Calculated properties

When Lu2Si2O7 (C2/m) is calculated with HSE06+BSE (remark: doubtful), the binding energy of the lowest zero-momentum exciton is 1.003 eV, the lowest bright exciton energy is 5.520 eV and the n(589 nm) with excitonic effects is 1.844. In the lab, Lu2Si2O7 (C2/m) shows a refractive index of 1.74 (Ce-doped).
When monoclinic ScYSe2O6F2 (No. 6) is calculated with HSE06+BSE, the binding energy of the lowest zero-momentum exciton is 1.260 eV, the lowest bright exciton energy is 4.085 eV and the n(589 nm) with excitonic effects is 1.917.
When the (010) face of monoclinic Be2MgSe3 (No. 9) (5.8-Å-thick slab) is calculated with HSE06+BSE, the binding energy of the lowest zero-momentum exciton is 1.153 eV and the lowest bright exciton energy is 2.762 eV.
We ran HSE06+BSE on monoclinic KCsAs2F8 (No. 5) and found that its binding energy of the lowest zero-momentum exciton is 2.188 eV, its lowest bright exciton energy is 4.127 eV, its absorption edge at α = 10 μm⁻¹ is 4.003 eV, its reflectance R at λ = 589 nm is 5.728 % and its n(589 nm) is 1.629.
We ran HSE06+BSE on monoclinic CdKFBr2 (No. 11) and found that its binding energy of the lowest zero-momentum exciton is 0.882 eV and its n(589 nm) with excitonic effects is 1.891.
When a 2D form of trigonal Nb3TeCl7 (No. 164) (1 monolayer) is calculated with HSE06+BSE, the binding energy of the lowest zero-momentum exciton is 1.245 eV and the lowest bright exciton energy is 0.864 eV.
We ran HSE06+BSE on a 2D form of rhombohedral TiP2S6 (No. 146) (1 monolayer) and found that its binding energy of the lowest zero-momentum exciton is 0.853 eV and its lowest bright exciton energy is 1.547 eV.
We ran HSE06+BSE on trigonal caesium selenite (No. 164) and found that its binding energy of the lowest zero-momentum exciton is 1.792 eV, its lowest bright exciton energy is 3.801 eV and its n(589 nm) with excitonic effects is 1.784.
We ran HSE06+BSE on the (110) face of cubic AuYCaGe (No. 216) (5.0-Å-thick slab) and found that its binding energy of the lowest zero-momentum exciton is 0.267 eV and its lowest bright exciton energy is 0.580 eV.
We ran HSE06+BSE on a sheet of NbSe2Br2 (C2/m) (1 layer) and found that its binding energy of the lowest zero-momentum exciton is 1.060 eV and its lowest bright exciton energy is 1.593 eV.
We ran HSE06+BSE on a 2D form of monoclinic RhTeBr (No. 12) (1 monolayer) and found that its binding energy of the lowest zero-momentum exciton is 0.686 eV.
When CsClF6 (R-3) is calculated with G0W0+BSE, the binding energy of the lowest zero-momentum exciton is 3.001 eV, the lowest bright exciton energy is 5.006 eV and the n(589 nm) with excitonic effects is 1.587.
We ran HSE06+BSE on a 2D form of trigonal PdSeS (No. 156) (1 monolayer) and found that its binding energy of the lowest zero-momentum exciton is 0.390 eV and its lowest bright exciton energy is 1.306 eV.
We ran HSE06+BSE on a sheet of ScTeI (P3m1) (1 layer) and found that its binding energy of the lowest zero-momentum exciton is 0.901 eV and its lowest bright exciton energy is 1.816 eV.
When a 2D form of 16H polytype of cadmium(II) iodide (No. 186) (2-layer-thick film) is calculated with HSE06+BSE, the binding energy of the lowest zero-momentum exciton is 0.780 eV and the lowest bright exciton energy is 3.164 eV.
When SrH2F4 (Fddd) is calculated with HSE06+BSE, the binding energy of the lowest zero-momentum exciton is 1.798 eV, the lowest bright exciton energy is 7.992 eV, the absorption edge at α = 10 μm⁻¹ is 8.124 eV, the reflectance R at λ = 589 nm is 3.213 %, the n(589 nm) is 1.437 and the n(193 nm) is 1.586.
When a sheet of CdPSe2S (C2/m) (1 layer) is calculated with HSE06+BSE, the binding energy of the lowest zero-momentum exciton is 0.650 eV.
We ran HSE06+BSE on the (10-10) face of hexagonal HfK2H6 (No. 189) (5.4-Å-thick slab) and found that its binding energy of the lowest zero-momentum exciton is 1.479 eV and its lowest bright exciton energy is 2.366 eV.
When orthorhombic LiKSeO4 (No. 44) is calculated with HSE06+BSE, the binding energy of the lowest zero-momentum exciton is 2.483 eV and the n(589 nm) with excitonic effects is 1.584.
When a (010) film of TlF (about 9 Å thick) is calculated with HSE06+BSE, the binding energy of the lowest zero-momentum exciton is 1.224 eV and the lowest bright exciton energy is 3.078 eV.
We ran HSE06+BSE on a 2D form of trigonal aluminium selenide (No. 156) (1 monolayer) and found that its binding energy of the lowest zero-momentum exciton is 0.684 eV and its lowest bright exciton energy is 2.124 eV.
We ran HSE06+BSE on scheelite-type calcium molybdenum oxide and found that its binding energy of the lowest zero-momentum exciton is 1.458 eV, its lowest bright exciton energy is 3.920 eV and its n(589 nm) with excitonic effects is 2.047. In the lab, CaMoO4 (I41/a) shows a refractive index of 1.974 (powellite, tetragonal, at 589 nm).
When a sheet of PdP2S6 (C2) (1 layer) is calculated with HSE06+BSE, the binding energy of the lowest zero-momentum exciton is 0.643 eV and the lowest bright exciton energy is 1.179 eV.
We ran G0W0+BSE on a 2D form of trigonal ZnPbTe2 (No. 156) (1 monolayer) and found that its binding energy of the lowest zero-momentum exciton is 0.416 eV and its lowest bright exciton energy is 2.335 eV.
When NaSrBO3 (C2/m) is calculated with G0W0+BSE, the binding energy of the lowest zero-momentum exciton is 0.837 eV and the n(589 nm) with excitonic effects is 1.735.
When tetragonal HfZr2SiO8 (No. 82) is calculated with HSE06+BSE, the binding energy of the lowest zero-momentum exciton is 0.798 eV and the n(589 nm) with excitonic effects is 2.200.
When CsCl-type H4NF is calculated with HSE06+BSE, the binding energy of the lowest zero-momentum exciton is 1.143 eV, the lowest bright exciton energy is 7.537 eV and the n(589 nm) with excitonic effects is 1.595. When H4NF (solid, P63mc) is measured, the refractive index is 1.312 (extrapolated to infinite wavelength).
We ran HSE06+BSE on the (101) face of tetragonal zinc orthosilicate (No. 121) (4.0-Å-thick slab) and found that its binding energy of the lowest zero-momentum exciton is 2.250 eV and its lowest bright exciton energy is 2.671 eV.
We ran HSE06+BSE on monoclinic WSr2O5 (No. 5) and found that its binding energy of the lowest zero-momentum exciton is 1.906 eV, its lowest bright exciton energy is 3.515 eV and its n(589 nm) with excitonic effects is 1.980.
We ran HSE06+BSE on a 2D form of rhombohedral ZrTeHI (No. 160) (1 monolayer) and found that its binding energy of the lowest zero-momentum exciton is 0.659 eV and its lowest bright exciton energy is 1.757 eV.
When a 2D form of trigonal scandium sesquiselenide (No. 164) (1 monolayer) is calculated with HSE06+BSE, the binding energy of the lowest zero-momentum exciton is 0.517 eV and the lowest bright exciton energy is 2.320 eV.
When wolframite-type scandium orthotantalate is calculated with HSE06+BSE, the binding energy of the lowest zero-momentum exciton is 0.689 eV, the lowest bright exciton energy is 5.217 eV and the n(589 nm) with excitonic effects is 2.277.